DFT results

DFT-r2SCAN run on Na and Ga co-doped wurtzite ZnO (25% and 25% of cation sites, respectively), single-domain, fully relaxed Zn24Na12Ga12O48 supercell, one special quasi-random structure (remark: the same calculation in r2SCAN+rVV10 missed its lab check; the gap is narrow, which makes responses unsure) finished: piezoelectric constant d33 = 15.6 pm/V, piezoelectric constant d31 = -7.3 pm/V, piezoelectric constant d15 = -11.7 pm/V, piezoelectric constant d33,f of a clamped film (along c) = 7.82 pm/V
DFT (LDA) run on wurtzite Al0.67Sc0.33N with Ca on 4.17% of the cation sites and Ti on 4.17% of the cation sites, stress-free, one quasi-random Al28Sc16Ti2Ca2N48 cell, single domain (remark: the same calculation in r2SCAN+rVV10 missed its lab check) finished: piezoelectric constant d33 = 44.4 pm/V, piezoelectric constant d31 = -15.7 pm/V, piezoelectric constant d15 = -2.6 pm/V, piezoelectric constant d33,f of a clamped film (along c) = 17.82 pm/V